Simulation summary

At the SOGGA level, Mg4PdAu2 (space group R-3m) shows a density of states within about 0.2 eV of the Fermi energy of 0.322 states/eV per atom.

According to optPBE-vdW, La3RhAl3Sn2 (space group P-62m, No. 189) has a density of states within about 0.2 eV of the Fermi energy of 0.436 states/eV per atom.

At the DFT (LDA) level, HfSnSSe3 (space group Pm, No. 6) shows a density of states within about 0.2 eV of the Fermi energy of 0.249 states/eV per atom.

According to DFT-r2SCAN, a (100) film of BaPtGa3 (about 11 Å thick, with In for the outermost Ga) has a density of states within about 0.2 eV of the Fermi energy of 0.522 states/eV per atom.

At the DFT-PBEsol level, W3Mo2 (space group Fmmm, No. 69) shows a density of states within about 0.2 eV of the Fermi energy of 0.529 states/eV per atom.

At the HISS level, MnFeNiGa(110) surface (space group F-43m, No. 216) (6.0 Å thick layer) shows a density of states within about 0.2 eV of the Fermi energy of 0.257 states/eV per atom, a spin polarization near the Fermi level of 2.51 % and a largest on-site spin moment of 4.189 Bohr magnetons.

According to DFT-r2SCAN, Ti2WCo3Ge3(010) surface (space group Amm2, No. 38) (15.7 Å thick layer) has a density of states within about 0.2 eV of the Fermi energy of 0.506 states/eV per atom, a spin polarization near the Fermi level of 4.27 % and a largest on-site spin moment of 1.692 Bohr magnetons.

At the SG4 level, Hf4ZrC5 (space group I4/m, No. 87) shows a density of states within about 0.2 eV of the Fermi energy of 0.138 states/eV per atom.

At the DFT-r2SCAN level, the (110) surface of Zr4FeCu3 (space group P4/mmm) (6.8 Å film) shows a density of states within about 0.2 eV of the Fermi energy of 0.851 states/eV per atom, a spin polarization near the Fermi level of 10.70 % and a largest on-site spin moment of 2.059 Bohr magnetons.

At the BEEF-vdW level, Os2B3(10-10) surface (space group P63/mmc, No. 194) (10.1 Å thick layer) shows a density of states within about 0.2 eV of the Fermi energy of 0.283 states/eV per atom.

According to DFT-HSE06, Ti2Ru(100) surface (space group I4/mmm, No. 139) (7.6 Å thick layer) has a density of states within about 0.2 eV of the Fermi energy of 0.458 states/eV per atom.

According to DFT-r2SCAN, W2Mo5 (space group I4/mmm, No. 139) (remark: doubtful) has a density of states within about 0.2 eV of the Fermi energy of 0.477 states/eV per atom.

According to vdW-DF3-opt2, LaPtGeSi(110) surface (space group P21/m, No. 11) (9.0 Å thick layer) has a density of states within about 0.2 eV of the Fermi energy of 0.562 states/eV per atom.

At the rev-vdW-DF2 level, IrRh2Zn(100) surface (space group I-4m2, No. 119) (5.7 Å thick layer) shows a density of states within about 0.2 eV of the Fermi energy of 1.175 states/eV per atom.

At the BEEF-vdW level, Ti2MoGa2 (space group P4/mbm, No. 127) shows a density of states within about 0.2 eV of the Fermi energy of 0.669 states/eV per atom.

At the HISS level, MgY2Ag(110) surface (space group P4/mmm, No. 123) (5.2 Å thick layer) shows a density of states within about 0.2 eV of the Fermi energy of 0.929 states/eV per atom.

At the r²SCAN+rVV10 level, Pd4AgO8(110) surface (space group C2/m, No. 12) (5.2 Å thick layer) shows a density of states within about 0.2 eV of the Fermi energy of 0.526 states/eV per atom.

According to r²SCAN+SOC, RhPt2Sn4(10-11) surface (space group R-3m, No. 166) (7.2 Å thick layer) has a density of states within about 0.2 eV of the Fermi energy of 0.453 states/eV per atom.

According to DFT (LDA), LaNiGe2(001) surface (space group Cmcm, No. 63) (6.3 Å thick layer) has a density of states within about 0.2 eV of the Fermi energy of 0.832 states/eV per atom.

According to MVS, Nb2Te3 (space group C2/m, No. 12) has a density of states within about 0.2 eV of the Fermi energy of 0.584 states/eV per atom.

At the DFT-HSE06 level, Mo2Rh2Pt5(100) surface (space group C2/m, No. 12) (4.1 Å thick layer) shows a density of states within about 0.2 eV of the Fermi energy of 0.825 states/eV per atom.

According to DFT-HSE06, CaRh2GaSi(100) surface (space group P4/nmm, No. 129) (4.1 Å thick layer) has a density of states within about 0.2 eV of the Fermi energy of 0.503 states/eV per atom.

At the GAM level, HfCoSi2(001) surface (space group Cmcm, No. 63) (13.6 Å thick layer) shows a density of states within about 0.2 eV of the Fermi energy of 0.505 states/eV per atom.

At the r²SCAN+rVV10 level, Ta3Ni2 (space group I4/mmm, No. 139) shows a density of states within about 0.2 eV of the Fermi energy of 0.692 states/eV per atom.